DFT results

Formula, Space group, measured, Theory, Result
cubic Fr2PbF4, Fd-3m, -, DFT-r2SCAN, mass density 6.02 g/cm^3; energy above the convex hull of competing phases 111 meV/atom
rhombohedral Co3(BO3)2, R3c, -, r2SCAN+U, mass density 4.17 g/cm^3; energy above the convex hull of competing phases 40 meV/atom
Li3AsSe4, P-43m, -, DFT-r2SCAN, mass density 3.57 g/cm^3; cohesion energy 3.00 eV/atom
tetragonal BaMgI4, I-42m, -, r2SCAN+rVV10, mass density 4.25 g/cm^3; energy above the convex hull of competing phases 74 meV/atom; cohesion energy 3.23 eV/atom
tetragonal Ni2MnF6, P42/mnm, -, r2SCAN+U+rVV10, mass density 4.52 g/cm^3; energy above the convex hull of competing phases 5 meV/atom
orthorhombic S2Br2, Aea2, -, r2SCAN+D4, mass density 3.14 g/cm^3; energy above the convex hull of competing phases -21 meV/atom
SrCoTc2O6, R3, -, r2SCAN+U, mass density 6.27 g/cm^3; energy above the convex hull of competing phases 85 meV/atom
tetragonal Ni4Mn5F18, P42/mnm, -, r2SCAN+U, mass density 4.27 g/cm^3; energy above the convex hull of competing phases 5 meV/atom
half-Heusler TiRuSb, F-43m, -, DFT-PBE, mass density 7.71 g/cm^3; energy above the convex hull of competing phases 99 meV/atom; cohesion energy 5.34 eV/atom; total density of states (TDOS) at E_F 1.63 per eV per atom
orthorhombic Ba3Cu2S2F4, Fmmm, -, DFT-r2SCAN, mass density 4.98 g/cm^3; energy above the convex hull of competing phases 9 meV/atom; cohesion energy 4.91 eV/atom
orthorhombic SrB2Se4, Cccm, -, DFT-PBE, mass density 4.34 g/cm^3; energy above the convex hull of competing phases -7 meV/atom; cohesion energy 4.21 eV/atom
Ti2TcPt, Fm-3m, -, DFT-r2SCAN, mass density 10.73 g/cm^3; cohesion energy 6.14 eV/atom; total density of states (TDOS) at E_F 0.82 per eV per atom
tetragonal PrSF, P4/nmm, "density 5.97 g/cm³ (tetragonal PbFCl type, X-ray density)", DFT-r2SCAN, mass density 5.76 g/cm^3; energy above the convex hull of competing phases -57 meV/atom
CeNiSn, Pnma, -, DFT-PBE, mass density 8.18 g/cm^3; energy above the convex hull of competing phases 38 meV/atom; cohesion energy 4.69 eV/atom; total density of states (TDOS) at E_F 1.07 per eV per atom
Fr2NaLuCl6, Fm-3m, -, r2SCAN+rVV10, mass density 4.75 g/cm^3; energy above the convex hull of competing phases -35 meV/atom
trigonal BaRh2As2, P3221, -, DFT-r2SCAN, mass density 7.56 g/cm^3; energy above the convex hull of competing phases 53 meV/atom; cohesion energy 4.62 eV/atom
orthorhombic SrPdIn, Pnma, -, DFT-r2SCAN, mass density 6.86 g/cm^3; energy above the convex hull of competing phases -16 meV/atom; cohesion energy 3.49 eV/atom; total density of states (TDOS) at E_F 0.49 per eV per atom
tetragonal Cs4Rb3Fe2F11, I4/mmm, -, r2SCAN+U, mass density 4.45 g/cm^3; energy above the convex hull of competing phases 7 meV/atom
VCrPt6, Fm-3m, -, DFT-PBE, mass density 17.60 g/cm^3; energy above the convex hull of competing phases 6 meV/atom; cohesion energy 5.69 eV/atom; total density of states (TDOS) at E_F 1.26 per eV per atom
monoclinic Cu4Rh5O10, C2/m, -, DFT-r2SCAN, mass density 6.61 g/cm^3; energy above the convex hull of competing phases 39 meV/atom; cohesion energy 4.53 eV/atom; total density of states (TDOS) at E_F 0.31 per eV per atom
Li2TlSb, Fm-3m, -, DFT-PBE, mass density 6.39 g/cm^3; energy above the convex hull of competing phases 16 meV/atom; cohesion energy 2.40 eV/atom
monoclinic K2F5, C2/m, -, r2SCAN+rVV10, mass density 2.54 g/cm^3; energy above the convex hull of competing phases 30 meV/atom; cohesion energy 2.69 eV/atom
Cs3MoF6, P21/c, -, DFT-PBE, mass density 4.34 g/cm^3; energy above the convex hull of competing phases 8 meV/atom; cohesion energy 4.16 eV/atom
monoclinic PbTi3O7, P21/m, density 5.79 g/cm³ (monoclinic), DFT-r2SCAN, mass density 5.74 g/cm^3; energy above the convex hull of competing phases -8 meV/atom; cohesion energy 6.32 eV/atom
tetragonal RbPb2Br5, I4/mcm, -, DFT-r2SCAN, mass density 5.59 g/cm^3; energy above the convex hull of competing phases -13 meV/atom; cohesion energy 2.96 eV/atom
hexagonal Hf2ZrTi6, P6/mmm, -, DFT-r2SCAN, mass density 7.13 g/cm^3; cohesion energy 5.16 eV/atom; total density of states (TDOS) at E_F 0.84 per eV per atom
cubic Tl3PaS4, I-43m, -, r2SCAN+rVV10, mass density 7.17 g/cm^3; energy above the convex hull of competing phases 209 meV/atom; cohesion energy 4.11 eV/atom
tetragonal Mg2Ni2H, P4/mmm, -, DFT-PBE, mass density 4.65 g/cm^3; energy above the convex hull of competing phases 39 meV/atom; cohesion energy 3.13 eV/atom; total density of states (TDOS) at E_F 0.43 per eV per atom
U2FeSb4, P-4m2, -, DFT-PBE, mass density 9.97 g/cm^3; energy above the convex hull of competing phases 1 meV/atom; cohesion energy 4.30 eV/atom; total density of states (TDOS) at E_F 1.35 per eV per atom
Ag2TaNbS4, P3m1, -, r2SCAN+rVV10, mass density 7.16 g/cm^3; cohesion energy 5.12 eV/atom; total density of states (TDOS) at E_F 0.05 per eV per atom
Ca2YTe3, P63/mcm, -, DFT-PBE, mass density 4.80 g/cm^3; energy above the convex hull of competing phases 52 meV/atom; cohesion energy 4.05 eV/atom; total density of states (TDOS) at E_F 0.34 per eV per atom
orthorhombic LiPO3, Pbcm, "LiPO3 (monoclinic, P2/c): density 2.461 g/cm³", DFT-r2SCAN, mass density 2.41 g/cm^3; energy above the convex hull of competing phases 17 meV/atom; cohesion energy 5.14 eV/atom